We ran HSE06 on interstitial H near the interface of Al2O3 on As-terminated In0.5Ga0.5As(001) (9.2 Å into the In0.5Ga0.5As from interface 1, the upper As-terminated (001) face of In0.5Ga0.5As against Al2O3, bonded to 1 As + 1 In at charge +1, bonded to 1 Ga at charge -1) (remark: one site in one model; one charge is only metastable; this method missed its lab check) and found that its defect transition level (+1/0) above EV of In0.5Ga0.5As is 1.13 eV, its conduction band minimum of In0.5Ga0.5As minus the (+1/0) charge transition level is -0.61 eV, its +1/0 trap level above the valence band edge of amorphous Al2O3 is 5.19 eV and its (+1/0) charge transition level below the CBM of amorphous Al2O3 is 0.25 eV.